A15 V3Ge (space group Pm-3n) was studied in DFT-HSE06, where its density of states within about 0.4 eV of the Fermi energy equals 0.899 states/eV per atom and its highest Γ-point phonon frequency of the simulation cell equals 326.3 cm^-1.